Relaxed structures from a DFT study of Lu on Hf's site next to Ti on Hf's site in HfO2 (P21/c)

They can include metastable forms and reference structures, such as a clean host or a free molecule. Learned potentials proposed many of the starting structures, and made any amorphous part.

A periodic cell (Hf46LuO96Ti, charge -1), relaxed in r2SCAN:
144
Lattice="-4.2421 10.3633 -5.2226 4.2421 10.3633 5.2226 11.0983 -5.1817 -5.2226" pbc="T T T"
Hf 7.752 7.558 -8.913
O 6.137 6.469 -7.991
O 6.626 3.858 -7.779
O 6.669 9.121 -7.725
O 8.513 6.969 -7.055
O 8.552 1.743 -7.012
O 3.367 6.916 -7.019
Hf 5.086 2.807 -6.746
Hf -0.021 7.989 -6.741
Hf 5.112 7.977 -6.741
Hf 7.325 0.222 -6.312
Hf 2.193 5.402 -6.308
Lu 7.315 5.364 -6.322
Hf 2.196 10.579 -6.299
Hf 7.317 10.586 -6.316
O 9.037 -0.861 -6.04
O 9.163 4.19 -6.039
O 3.912 4.324 -6.042
O -1.199 9.482 -6.011
O 3.921 9.492 -6.03
O 9.053 9.525 -6.044
O 10.82 1.414 -5.387
O 10.864 -3.844 -5.347
O 5.734 1.31 -5.345
O 0.614 6.52 -5.339
O 5.687 6.546 -5.288
O 10.852 6.519 -5.333
O 0.621 11.699 -5.328
O 5.74 11.697 -5.341
O 10.852 11.704 -5.332
O 6.175 3.793 -5.087
O 1.113 9.031 -5.088
O 6.25 9.034 -5.114
O 8.042 0.866 -4.414
O 2.912 6.035 -4.4
O 8.098 6.044 -4.36
O -2.183 11.206 -4.397
O 2.938 11.224 -4.406
O 8.055 11.232 -4.408
Hf 9.771 -0.205 -4.139
Hf 9.797 4.949 -4.121
Hf 4.657 4.973 -4.137
Hf -0.46 10.13 -4.106
Hf 4.662 10.131 -4.138
Hf 9.778 10.144 -4.134
Hf 9.776 15.324 -4.129
Hf 6.864 2.371 -3.697
Hf 11.981 2.392 -3.72
Hf 1.735 7.549 -3.677
Hf 6.889 7.528 -3.711
Hf 11.993 7.554 -3.701
Hf 1.757 12.733 -3.694
Hf 6.867 12.734 -3.701
Hf 11.991 12.741 -3.694
O -1.613 13.827 -3.453
O 8.591 -1.705 -3.423
O 3.482 3.449 -3.422
O 8.592 3.45 -3.42
O -1.618 8.612 -3.375
O 3.471 8.64 -3.417
O 8.605 8.64 -3.423
O 3.485 13.81 -3.431
O 8.563 13.83 -3.424
O 5.298 1.255 -2.721
O 10.416 1.264 -2.738
O 0.191 6.417 -2.734
O 5.306 6.432 -2.707
O 10.433 6.433 -2.714
O 0.196 11.601 -2.722
O 5.297 11.613 -2.726
O 10.448 11.601 -2.714
O 5.301 16.802 -2.724
O 5.791 -1.255 -2.49
O 0.685 3.917 -2.496
O 5.793 3.926 -2.488
O 10.903 3.925 -2.483
O 0.625 9.061 -2.455
O 5.797 9.104 -2.504
O 10.918 9.101 -2.493
O 0.689 14.293 -2.505
O 5.786 14.288 -2.496
O 2.502 1.723 -1.792
O 7.61 1.723 -1.79
O 12.723 1.741 -1.799
O 2.506 6.912 -1.795
O 7.61 6.918 -1.783
O 12.735 6.909 -1.794
O 2.491 12.088 -1.795
O 7.61 12.081 -1.803
O 2.496 17.274 -1.797
Hf -0.882 2.808 -1.522
Hf 4.214 2.82 -1.516
Hf 9.331 2.807 -1.522
Ti -0.97 8.011 -1.538
Hf 4.226 7.992 -1.529
Hf 9.339 7.99 -1.524
Hf -0.894 13.172 -1.533
Hf 4.211 13.164 -1.524
Hf 1.327 0.214 -1.085
Hf 1.291 5.432 -1.102
Hf 6.437 5.401 -1.085
Hf 11.555 5.404 -1.081
Hf 1.304 10.549 -1.079
Hf 6.437 10.574 -1.091
Hf 1.323 15.759 -1.087
O 3.041 4.339 -0.828
O 8.161 4.321 -0.811
O 13.28 4.323 -0.813
O 3.06 9.509 -0.818
O 8.163 9.497 -0.81
O 3.049 14.685 -0.821
O 4.867 6.525 -0.108
O 9.977 6.519 -0.109
O 4.872 11.698 -0.116
O 10.467 3.847 0.115
O 0.239 3.87 0.111
O 5.353 3.85 0.114
O 5.366 9.029 0.111
O 10.481 9.029 0.111
O 0.253 14.214 0.119
O 5.355 14.207 0.113
O 0.258 19.391 0.102
O 0.32 9.067 0.158
O 7.174 6.041 0.821
O 12.287 6.048 0.813
O 2.038 6.051 0.804
O 2.075 11.235 0.814
O 7.178 11.224 0.813
O 2.061 16.399 0.814
Hf 3.777 4.975 1.074
Hf 8.9 4.964 1.092
Hf 3.789 10.148 1.084
Hf 8.904 10.148 1.086
Hf 3.788 15.33 1.093
Hf 6.001 7.557 1.525
Hf 11.124 7.56 1.529
Hf 6.005 12.739 1.524
O 2.627 8.633 1.797
O 7.726 8.637 1.802
O 2.617 13.816 1.799
O 4.426 6.44 2.499
O 4.434 11.618 2.495
O 4.932 9.109 2.721
Hf 3.351 7.99 3.697

A periodic cell (Hf46LuO96Ti, charge +1, net moment 2 μB), relaxed in HSEsol:
144
Lattice="-4.2175 10.3054 -5.1754 4.2175 10.3054 5.1754 11.0328 -5.1527 -5.1754" pbc="T T T"
Hf 7.695 7.523 -8.826
O 6.105 6.419 -7.908
O 6.6 3.811 -7.728
O 6.628 9.069 -7.66
O 3.352 6.889 -6.952
O 8.582 1.733 -6.912
O 8.452 6.927 -6.929
Hf 5.047 2.782 -6.693
Hf -0.022 7.942 -6.675
Hf 5.083 7.935 -6.686
Lu 7.269 5.288 -6.311
Hf 2.183 5.37 -6.254
Hf 2.178 10.52 -6.252
Hf 7.274 10.523 -6.256
Hf 7.207 0.145 -6.222
O 8.993 -0.788 -6.038
O 9.101 4.04 -5.98
O 3.911 4.319 -6.004
O -1.188 9.446 -5.959
O 3.9 9.454 -5.99
O 9.017 9.493 -6.002
O 10.8 -3.818 -5.288
O 5.685 1.305 -5.284
O 10.792 1.413 -5.328
O 10.773 6.446 -5.278
O 0.618 6.483 -5.272
O 0.618 11.636 -5.278
O 5.71 11.646 -5.286
O 10.796 11.637 -5.268
O 5.715 6.513 -5.216
O 6.15 3.779 -5.053
O 1.108 8.983 -5.052
O 6.192 9.006 -5.077
O 8 0.897 -4.405
O 2.899 5.996 -4.359
O 2.911 11.168 -4.37
O 8.12 6.005 -4.328
O -2.189 11.132 -4.335
O 7.998 11.135 -4.345
Hf 9.712 -0.186 -4.112
Hf 4.627 4.941 -4.102
Hf 9.871 4.852 -4.092
Hf -0.462 10.086 -4.08
Hf 4.614 10.102 -4.11
Hf 9.723 10.088 -4.106
Hf 9.712 15.243 -4.107
Hf 11.951 2.338 -3.675
Hf 6.805 2.365 -3.662
Hf 1.744 7.51 -3.66
Hf 11.929 7.512 -3.656
Hf 6.757 7.568 -3.651
Hf 1.748 12.677 -3.664
Hf 6.824 12.666 -3.669
Hf 11.928 12.709 -3.702
O 8.56 8.506 -3.464
O 8.548 -1.693 -3.416
O 3.472 3.416 -3.407
O 8.504 3.537 -3.383
O 3.467 8.581 -3.394
O -1.595 13.715 -3.415
O 3.471 13.738 -3.392
O 8.535 13.725 -3.412
O -1.571 8.554 -3.324
O 5.271 1.245 -2.695
O 10.353 1.26 -2.713
O 0.17 6.423 -2.679
O 5.254 6.396 -2.67
O 10.385 6.353 -2.687
O 0.209 11.543 -2.688
O 5.268 11.545 -2.689
O 10.454 11.528 -2.664
O 5.275 16.708 -2.684
O 5.753 -1.248 -2.481
O 0.681 3.915 -2.488
O 5.752 3.906 -2.475
O 10.869 3.874 -2.495
O 5.766 9.044 -2.494
O 10.81 9.022 -2.483
O 0.687 14.218 -2.482
O 5.765 14.208 -2.488
O 0.658 9.031 -2.436
O 2.477 1.728 -1.774
O 7.576 1.72 -1.797
O 12.648 1.737 -1.77
O 7.558 6.843 -1.821
O 2.471 6.891 -1.764
O 7.562 12.019 -1.781
O 2.481 12.056 -1.766
O 12.638 6.912 -1.749
O 2.467 17.19 -1.749
Hf -0.876 2.791 -1.514
Hf 4.188 2.796 -1.506
Hf 9.276 2.798 -1.508
Hf 4.188 7.937 -1.501
Hf 9.265 7.901 -1.529
Ti -0.749 8.004 -1.505
Hf -0.88 13.096 -1.515
Hf 4.204 13.106 -1.507
Hf 1.319 0.221 -1.076
Hf 1.301 5.381 -1.086
Hf 6.385 5.356 -1.064
Hf 11.494 5.367 -1.064
Hf 1.346 10.53 -1.082
Hf 6.395 10.516 -1.075
Hf 1.317 15.661 -1.066
O 3.036 4.317 -0.822
O 8.108 4.291 -0.792
O 13.22 4.318 -0.828
O 8.121 9.429 -0.83
O 3.067 9.485 -0.825
O 3.044 14.627 -0.801
O 4.833 6.481 -0.09
O 9.919 6.489 -0.103
O 4.845 11.637 -0.102
O 0.221 3.844 0.102
O 5.323 3.826 0.108
O 10.408 3.831 0.092
O 0.346 8.964 0.086
O 5.334 8.972 0.1
O 10.417 8.981 0.099
O 0.25 14.115 0.113
O 5.333 14.133 0.101
O 0.258 19.281 0.083
O 2.025 5.963 0.82
O 7.133 6.014 0.81
O 12.204 5.995 0.816
O 2.037 11.137 0.826
O 7.125 11.144 0.807
O 2.033 16.288 0.881
Hf 3.767 4.935 1.077
Hf 8.848 4.941 1.08
Hf 3.78 10.096 1.078
Hf 8.834 10.084 1.081
Hf 3.777 15.25 1.09
Hf 5.962 7.514 1.521
Hf 11.057 7.516 1.525
Hf 5.969 12.672 1.508
O 2.635 8.556 1.758
O 7.682 8.575 1.788
O 2.617 13.713 1.767
O 4.405 6.398 2.493
O 4.403 11.564 2.484
O 4.902 9.068 2.687
Hf 3.343 7.94 3.654

A periodic cell (Hf46LuO96Ti, net moment 1 μB), relaxed in HSEsol:
144
Lattice="-4.2175 10.3054 -5.1754 4.2175 10.3054 5.1754 11.0328 -5.1527 -5.1754" pbc="T T T"
Hf 7.702 7.52 -8.836
O 6.102 6.428 -7.918
O 6.601 3.822 -7.72
O 6.629 9.069 -7.669
O 3.343 6.89 -6.953
O 8.462 6.924 -6.992
O 8.576 1.748 -6.9
Hf 5.053 2.786 -6.689
Hf -0.023 7.94 -6.675
Hf 5.086 7.932 -6.688
Lu 7.271 5.324 -6.272
Hf 2.182 5.368 -6.252
Hf 7.276 10.519 -6.258
Hf 7.21 0.148 -6.22
Hf 2.182 10.515 -6.24
O 8.998 -0.783 -6.043
O 9.07 4.043 -5.993
O 3.899 4.31 -6.002
O -1.187 9.447 -5.967
O 3.906 9.448 -5.987
O 9.014 9.483 -5.994
O 10.799 -3.817 -5.298
O 5.686 1.298 -5.283
O 10.786 1.423 -5.327
O 0.613 6.481 -5.271
O 10.785 6.467 -5.284
O 0.622 11.635 -5.275
O 5.715 11.63 -5.286
O 10.798 11.651 -5.272
O 5.662 6.508 -5.242
O 6.134 3.763 -5.051
O 6.214 8.981 -5.082
O 1.103 8.978 -5.048
O 7.986 0.865 -4.391
O 2.892 5.988 -4.356
O -2.18 11.138 -4.36
O 2.916 11.151 -4.356
O 8.012 11.16 -4.363
O 8.056 5.991 -4.329
Hf 9.714 -0.19 -4.111
Hf 4.635 4.943 -4.104
Hf 9.734 4.91 -4.09
Hf -0.463 10.085 -4.081
Hf 4.639 10.079 -4.105
Hf 9.724 10.091 -4.096
Hf 9.712 15.248 -4.101
Hf 6.815 2.36 -3.655
Hf 11.92 2.372 -3.679
Hf 1.744 7.506 -3.655
Hf 6.844 7.484 -3.686
Hf 11.917 7.509 -3.663
Hf 1.752 12.669 -3.664
Hf 6.828 12.664 -3.67
Hf 11.925 12.72 -3.697
O 8.548 -1.699 -3.423
O 3.472 3.419 -3.403
O 8.54 3.425 -3.384
O 3.463 8.578 -3.399
O 8.558 8.578 -3.406
O -1.595 13.733 -3.429
O 3.474 13.73 -3.399
O 8.533 13.735 -3.405
O -1.572 8.558 -3.329
O 5.266 1.244 -2.686
O 10.358 1.253 -2.711
O 0.168 6.424 -2.675
O 5.274 6.393 -2.679
O 10.367 6.379 -2.686
O 0.208 11.539 -2.692
O 10.454 11.535 -2.662
O 5.27 11.55 -2.694
O 5.268 16.706 -2.684
O 5.753 -1.25 -2.476
O 0.679 3.918 -2.49
O 5.757 3.902 -2.473
O 10.845 3.898 -2.491
O 10.834 9.03 -2.477
O 5.765 9.051 -2.495
O 0.685 14.22 -2.483
O 5.761 14.21 -2.486
O 0.655 9.029 -2.431
O 2.477 1.734 -1.774
O 7.562 1.716 -1.77
O 12.642 1.742 -1.779
O 2.482 6.888 -1.772
O 7.553 6.878 -1.774
O 12.638 6.905 -1.756
O 7.567 12.015 -1.785
O 2.476 12.056 -1.764
O 2.463 17.193 -1.748
Hf -0.878 2.793 -1.521
Hf 4.193 2.799 -1.506
Hf 9.277 2.788 -1.512
Hf 4.209 7.942 -1.519
Hf 9.263 7.924 -1.519
Ti -0.755 8.018 -1.488
Hf -0.888 13.093 -1.524
Hf 4.2 13.103 -1.509
Hf 1.318 0.223 -1.084
Hf 1.301 5.392 -1.084
Hf 6.394 5.363 -1.071
Hf 11.482 5.368 -1.073
Hf 1.331 10.526 -1.069
Hf 6.397 10.51 -1.084
Hf 1.31 15.662 -1.066
O 3.035 4.324 -0.826
O 8.118 4.303 -0.807
O 13.213 4.318 -0.824
O 8.123 9.447 -0.806
O 3.061 9.475 -0.823
O 3.041 14.631 -0.804
O 4.838 6.486 -0.098
O 9.919 6.486 -0.098
O 4.846 11.635 -0.109
O 5.322 3.827 0.107
O 10.408 3.825 0.096
O 0.221 3.852 0.093
O 0.295 8.99 0.085
O 5.337 8.973 0.1
O 10.417 8.98 0.103
O 0.25 14.129 0.117
O 5.326 14.132 0.101
O 0.257 19.291 0.083
O 2.021 5.992 0.813
O 7.126 6 0.822
O 12.202 5.996 0.814
O 2.047 11.146 0.823
O 7.12 11.145 0.815
O 2.03 16.294 0.883
Hf 3.762 4.946 1.07
Hf 8.85 4.939 1.078
Hf 3.778 10.095 1.07
Hf 8.833 10.091 1.088
Hf 3.771 15.252 1.091
Hf 5.963 7.512 1.518
Hf 11.055 7.513 1.524
Hf 5.971 12.675 1.506
O 2.619 8.571 1.76
O 7.683 8.571 1.788
O 2.615 13.712 1.763
O 4.402 6.402 2.489
O 4.406 11.565 2.477
O 4.897 9.066 2.683
Hf 3.332 7.945 3.652

A periodic cell (Hf46LuO96Ti, charge -1), relaxed in HSEsol:
144
Lattice="-4.2175 10.3054 -5.1754 4.2175 10.3054 5.1754 11.0328 -5.1527 -5.1754" pbc="T T T"
Hf 7.704 7.519 -8.832
O 6.101 6.433 -7.914
O 6.584 3.837 -7.717
O 6.628 9.072 -7.665
O 8.453 6.945 -6.982
O 8.504 1.745 -6.939
O 3.34 6.888 -6.948
Hf 5.057 2.789 -6.687
Hf -0.02 7.943 -6.682
Hf 5.083 7.93 -6.684
Hf 7.283 0.221 -6.253
Lu 7.274 5.33 -6.265
Hf 7.273 10.525 -6.257
Hf 2.179 5.37 -6.249
Hf 2.181 10.518 -6.24
O 8.991 -0.846 -5.993
O 9.12 4.17 -5.995
O 3.894 4.31 -5.994
O -1.187 9.438 -5.961
O 3.904 9.45 -5.983
O 9.008 9.485 -5.998
O 10.802 -3.822 -5.292
O 5.703 1.304 -5.289
O 10.754 1.407 -5.332
O 0.612 6.485 -5.282
O 10.79 6.482 -5.278
O 0.617 11.633 -5.271
O 5.707 11.632 -5.284
O 10.791 11.64 -5.276
O 5.656 6.51 -5.234
O 1.104 8.98 -5.05
O 6.211 8.983 -5.076
O 6.134 3.769 -5.047
O 7.988 0.851 -4.366
O 2.887 5.991 -4.353
O 2.913 11.15 -4.358
O 8.001 11.158 -4.361
O 8.046 5.998 -4.312
O -2.179 11.13 -4.347
Hf 9.716 -0.2 -4.105
Hf 4.631 4.947 -4.101
Hf 9.742 4.921 -4.088
Hf -0.456 10.075 -4.07
Hf 4.635 10.076 -4.102
Hf 9.722 10.09 -4.099
Hf 9.719 15.24 -4.095
Hf 6.821 2.36 -3.661
Hf 11.909 2.379 -3.686
Hf 6.848 7.488 -3.676
Hf 11.921 7.513 -3.665
Hf 1.746 12.664 -3.659
Hf 6.824 12.665 -3.665
Hf 11.922 12.672 -3.657
Hf 1.723 7.509 -3.64
O 8.547 -1.705 -3.4
O 3.468 3.419 -3.398
O 8.548 3.42 -3.395
O 3.456 8.581 -3.393
O 8.562 8.582 -3.4
O -1.595 13.735 -3.431
O 3.471 13.722 -3.407
O 8.518 13.743 -3.4
O -1.598 8.551 -3.342
O 5.268 1.247 -2.688
O 10.356 1.257 -2.704
O 0.186 6.387 -2.699
O 5.276 6.396 -2.675
O 10.373 6.396 -2.683
O 0.196 11.536 -2.689
O 5.267 11.547 -2.693
O 10.391 11.538 -2.681
O 5.271 16.708 -2.691
O 5.755 -1.247 -2.476
O 0.679 3.899 -2.482
O 5.756 3.906 -2.472
O 10.838 3.903 -2.47
O 5.761 9.054 -2.491
O 10.852 9.053 -2.48
O 0.682 14.215 -2.491
O 5.75 14.209 -2.481
O 0.618 9.01 -2.439
O 2.479 1.724 -1.768
O 7.557 1.725 -1.765
O 12.64 1.743 -1.775
O 2.485 6.884 -1.771
O 7.558 6.892 -1.76
O 12.652 6.883 -1.771
O 2.469 12.033 -1.77
O 7.558 12.024 -1.78
O 2.474 17.188 -1.773
Hf -0.876 2.79 -1.511
Hf 4.19 2.802 -1.504
Hf 9.277 2.79 -1.511
Hf 4.203 7.945 -1.517
Hf 9.286 7.944 -1.513
Ti -0.961 7.966 -1.527
Hf -0.886 13.097 -1.521
Hf 4.188 13.09 -1.511
Hf 1.318 0.21 -1.073
Hf 1.281 5.4 -1.089
Hf 6.398 5.369 -1.074
Hf 11.486 5.371 -1.07
Hf 1.296 10.488 -1.068
Hf 6.398 10.513 -1.08
Hf 1.314 15.669 -1.076
O 3.029 4.326 -0.828
O 8.12 4.308 -0.811
O 13.21 4.31 -0.814
O 3.05 9.467 -0.819
O 8.122 9.454 -0.81
O 3.039 14.615 -0.821
O 4.84 6.488 -0.099
O 9.92 6.484 -0.1
O 4.845 11.633 -0.106
O 0.237 3.846 0.101
O 5.319 3.828 0.105
O 10.404 3.825 0.105
O 0.313 9.008 0.142
O 5.332 8.977 0.102
O 10.418 8.979 0.101
O 0.25 14.132 0.109
O 5.322 14.127 0.104
O 0.255 19.281 0.094
O 2.017 6.003 0.806
O 7.125 5.996 0.822
O 12.208 6.003 0.813
O 2.054 11.158 0.815
O 7.129 11.15 0.812
O 2.041 16.296 0.814
Hf 3.756 4.949 1.063
Hf 8.849 4.939 1.08
Hf 3.767 10.093 1.072
Hf 8.854 10.093 1.074
Hf 3.767 15.248 1.082
Hf 5.965 7.516 1.514
Hf 11.058 7.52 1.516
Hf 5.969 12.67 1.512
O 2.619 8.571 1.771
O 7.687 8.579 1.78
O 2.61 13.726 1.774
O 4.402 6.403 2.484
O 4.41 11.552 2.48
O 4.9 9.059 2.689
Hf 3.333 7.942 3.661
